Cd2Hg2S3Te in Pc by DFT-HSE06 (remark: doubtful: it includes the strain energy of another functional's geometry) -> energy of mixing from Hg4S3Te and Cd4S3Te in the Pmn21 structure 1.375 meV/atom